First-principles data

| compound | system | method | wavenumber ν̃ of the lowest of three localised sulfur vibrations in a static lattice [cm-1] | wavenumber ν̃ of the second highest of three localised sulfur vibrations in a static lattice [cm-1] | S vib. freq. (fixed host, max. of 3 modes) [cm-1] |
|---|---|---|---|---|---|
| atomic S adsorbate on the Si-terminated TaSi$_{2}$ (10$\bar{1}$2) facet | most favorable site, 1.0 S atoms nm⁻² | rev-vdW-DF2 | 209 | 262 | 297 |